DFT-PBEsol gives Pd4Cu3Ga2 (P-3m1) a volume of 13.3 Å³ per atom. DFT-HSE06 gives a film, in (001) orientation, of Ta$_{2}$W (about 10 Å thick, with Nb for the outermost Ta) a calculated VBM–CBM gap of 0.00 eV. DFT-PBEsol gives Hf3SiO8 (Immm) an E$_{form}$ of -3.33 eV per atom. vdW-DF3-opt2 predicts that the (001) surface of tetragonal In$_{5}$Rh$_{2}$Zn (P4$_{2}$/m) (3.6 Å film) has an E$_{vac}$ − E$_{F}$ of 4.15 eV. N12 predicts that the point defect Co$_{Cu}$ in černýite (copper cadmium tin sulfide) (1 in 8) has a calculated highest occupied to lowest unoccupied eigenvalue gap of 0.000 eV. DFT-r2SCAN gives Rh substituting for Co in Ti2IrCo (R-3m) (1 in 8) an electronic DOS in a window of about ±0.4 eV centered on the Fermi energy of 0.591 states/eV per atom, a spin polarization near the Fermi level of 3.80 %, a total magnetization of the cell of 1.711 Bohr magnetons and a maximum local spin moment of 1.684 Bohr magnetons. DFT-HSE06 gives tetragonal AgCa$_{3}$Pd$_{2}$ (P4/mmm) an electronic DOS in a window of about ±0.2 eV centered on the Fermi energy of 0.311 states/eV per atom. WC predicts that the point defect Ti$_{Ge}$ in α-germanium telluride (R3m) (1 in 16) (remark: doubtful: it includes the strain energy of another functional's geometry) has a substitutional energy of -0.17 eV. MVS predicts that a sheet of CdClI (P21/m) (1 layer) has a conduction band minimum below the vacuum level of 3.03 eV. DFT-PBEsol gives the neutral point defect V$_{Al}$ (4-fold site) in hexagonal Al$_{3}$Ni$_{2}$Sc (P6$_{3}$/mmc) (48-atom cell) an electronic DOS in a window of about ±0.4 eV centered on the Fermi energy of 0.422 states/eV per atom. DFT-HSE06 gives trigonal AcBi$_{2}$Li$_{2}$Rb (P-3m1) an E$_{form}$ of -0.82 eV per atom. DFT-r2SCAN predicts that the (10-10) surface of MnNi5 (P-62m) (11.1 Å film) has a magnetization M of 1.23 μB/atom. DFT-r2SCAN predicts that the (100) surface of ScRhPtIn (I-4m2) (12.8 Å film) has a γ$_{surf}$ of 1.57 J m⁻². DFT (LDA) gives the neutral point defect Ti$_{Ni}$ (site 4 of 4) in tetragonal Ni$_{9}$Sb$_{2}$Ti (P4/mmm) (48-atom cell, from the pure elements) (remark: doubtful: it includes the strain energy of another functional's geometry) a formation energy E$_{f}$ of 0.02 eV. DFT-HSE06 gives the neutral point defect V$_{Na}$ (4-fold site) in triclinic Na$_{2}$CaP$_{2}$O$_{7}$ (sodium calcium pyrophosphate) (P-1) (48-atom cell) a calculated largest E$_{g}$ near the Fermi energy of 6.497 eV, a calculated highest occupied to lowest unoccupied eigenvalue gap of 0.059 eV, a total magnetization of the cell of 1 Bohr magnetons and a maximum local spin moment of 0.161 Bohr magnetons. DFT-r2SCAN predicts that Ge substituting for S (site 3 of 3) in hexagonal Ga2S3 (P61) (1 in 18) has a lattice parameter a of 6.526 Å, a lattice parameter c of 18.02 Å, a ⟨d⟩ from the doped site to its 2 NNs of 2.465 Å and a lattice volume change on a per-atom basis of 0.702 %. DFT-HSE06 gives Br substituting for O (site 2 of 4) in SrTa2O6 (Pnma) (1 in 24) a total magnetization of the cell of 1 Bohr magnetons and a maximum local spin moment of 0.162 Bohr magnetons. DFT-r2SCAN gives the (0001) surface of rhombohedral Au$_{4}$Nb (R-3m) (11.9 Å film) a mean distance to the closest neighbouring atom of 2.892 Å, a film thickness t from the outermost nuclear positions of 9.565 Å and a shortest interatomic distance of 2.876 Å. HISS predicts that the (101) surface of tetragonal B$_{2}$Nb$_{3}$ (P4/mbm) (4.3 Å film) has a calculated VBM–CBM gap of 0.00 eV. When bulk B2Nb3 (P4/mbm) is measured, the band gap is 0 eV (metallic, no gap). DFT-r2SCAN gives tetragonal AlFeNi$_{6}$ (P4/mmm) an electronic DOS in a window of about ±0.4 eV centered on the Fermi energy of 0.545 states/eV per atom, a spin polarization near the Fermi level of -46.67 % and a maximum local spin moment of 3.140 Bohr magnetons. r2SCAN+D3(BJ) predicts that a nanosheet of trigonal GeI$_{2}$La$_{2}$ (P-3m1) (2 layers) has a cleavage energy E$_{cl}$ of 0.21 J m⁻². DFT (LDA) predicts that the (110) surface of cubic Bi$_{2}$Ni (Pa-3) (9.2 Å film) has an electronic DOS in a window of about ±0.2 eV centered on the Fermi energy of 0.585 states/eV per atom. DFT-r2SCAN predicts that the point defect Ir$_{Pt}$ in monoclinic AgO$_{2}$Pt (C2/m) (1 in 6) has a total magnetization of the cell of 1 Bohr magnetons and a maximum local spin moment of 0.385 Bohr magnetons. DFT-r2SCAN gives the neutral point defect V$_{Y}$ in tetragonal AgPt$_{9}$Y$_{2}$ (P4/mmm) (24-atom cell) an electronic DOS in a window of about ±0.4 eV centered on the Fermi energy of 0.833 states/eV per atom.